A surface Si atom (bonded to 3 N, and to N of the adsorbate; 1.4 Å below the adsorbate-free surface's top heavy atom) beside intact adsorbed Sn(NMe2)4 on a-Si$_3$N$_4$ surface at coverages of 4.3 nm⁻² for NH$_2$ and 4.3 nm⁻² for NH (areal coverage of 0.86 per square nanometer) was studied in r2SCAN on r2SCAN+rVV10 geometries (remark: one small patch, and a learned potential made the glass; the surface is metastable, as it has a lower form; partly dissociated, with a bond stretched by over 18%; a bond of the surface opens), where its Bader atomic charge q(Si) in the electronic ground state equals 3.05 e and its Q$_{Bader}$ of Si (final state, incl. core-hole charge) equals 2.94 e. Within r2SCAN on r2SCAN+rVV10 geometries, a surface Si atom (bonded to 2 O and C, and to F of the adsorbate; 1.9 Å below the adsorbate-free surface's top heavy atom) beside reacted BF3 (split into CH3BF2 (with CH3 from the slab, with no bond to the surface) and F (on Si)) on amorphous SiO2 with 4.1 Si-CH3 per nm² (coverage 0.69 per nm²) (remark: one small patch, and a learned potential made the glass; other products may be lower) is found to have a Bader atomic charge q(Si) in the electronic ground state of 3.13 e and a Q$_{Bader}$ of Si (final state, incl. core-hole charge) of 3.05 e. Within r2SCAN on r2SCAN+rVV10 geometries, a Si atom (bonded to N and 3 C) of intact adsorbed SiMe3(NMe2) on fluorinated monoclinic HfO$_2$($\bar{1}$11) surface (18.3 F/nm²) (areal coverage of 0.76 per square nanometer) (remark: the surface is metastable, as it has a lower form; a bond of the surface opens) is found to have a Bader atomic charge q(Si) in the electronic ground state of 2.82 e, a Q$_{Bader}$ of Si (final state, incl. core-hole charge) of 2.00 e and a screening electrons gained by the adsorbate with the core hole (Bader count, which overstates charge transfer) of 0.09. Within r²SCAN, a C interstitial complexed with a C interstitial in 4H-SiC (P6$_3$mc) (4H polytype, charge 0, on the C site with 4 Si at 1.88 to 1.90 Å, atom: Si with 5 C at 1.71 to 2.16 Å, 1.7 Å from the defect) is found to have a ground-state q$_{Bader}$(Si) of 2.78 e and a defect-induced change in the Bader charge on silicon of 0.05 e. A surface Si atom (bonded to 4 Si; 2.7 Å below the surface's top heavy atom; one of 8 alike) of silicon (100) surface in the 2×1 reconstruction with one fluorine atom bonded to each dimer atom was studied in r2SCAN on r2SCAN+rVV10 geometries, where its Bader atomic charge q(Si) in the electronic ground state equals -0.05 e and its Q$_{Bader}$ of Si (final state, incl. core-hole charge) equals -1.51 e. A surface Si atom (bonded to 4 Ni and Si, and to Mo of the adsorbate; 0.2 Å above the adsorbate-free surface's top heavy atom) beside reacted MoOCl4 (split into Cl3MoO (on Ni and Si) and Cl (on Si)) on pristine NiSi(010) in the Pnma setting with b as the smallest lattice parameter (areal coverage of 0.89 per square nanometer) was studied in r2SCAN on r2SCAN+rVV10 geometries (remark: the thin slab distorts; the surface is metastable, as it has a lower form; other products may be lower), where its Bader atomic charge q(Si) in the electronic ground state equals 0.28 e and its Q$_{Bader}$ of Si (final state, incl. core-hole charge) equals -0.52 e. A Si atom (in Cl4Si2; bonded to 3 Cl and Si) of the adsorbed product of the step O-H* + O-Si(SiCl3)Cl2* → (O)2Si(SiCl3)Cl* + HCl (earlier: Si2Cl6 binds at O-H and loses Cl as HCl; SiCl3 = trichlorosilyl) on amorphous InGaZnO$_4$ with 6.9 OH groups/nm² (areal coverage of 0.86 per square nanometer) was studied in r2SCAN on r2SCAN+rVV10 geometries (remark: one small patch, and a learned potential made the glass; the surface is metastable, as it has a lower form; the product may have lower forms), where its Bader atomic charge q(Si) in the electronic ground state equals 1.95 e, its Q$_{Bader}$ of Si (final state, incl. core-hole charge) equals 1.34 e and its screening electrons gained by the adsorbate with the core hole (Bader count, which overstates charge transfer) equals 0.15. A Si atom (in SiH3; bonded to 3 H, and to Co and Si of the surface) of reacted SiH3Cl (split into SiH3 (on Co and Si) and Cl (on Co and Si)) on (111)-oriented CoSi$_2$ with a bare surface ending in the atomic planes Si, Co, Si (areal coverage of 0.91 per square nanometer) was studied in r2SCAN on r2SCAN+rVV10 geometries (remark: other products may be lower), where its Bader atomic charge q(Si) in the electronic ground state equals 1.83 e, its Q$_{Bader}$ of Si (final state, incl. core-hole charge) equals 0.80 e and its screening electrons gained by the adsorbate with the core hole (Bader count, which overstates charge transfer) equals 1.07. Within r²SCAN, Si at an interstitial site in Ta (P4$_2$/mnm) is found to have a Si Bader charge of -1.39 e, a local magnetic moment on Si of 0.0 μB, a defect relaxation volume of 15.2 Å³ and a shortest Si-Ta interatomic distance of 2.49 Å.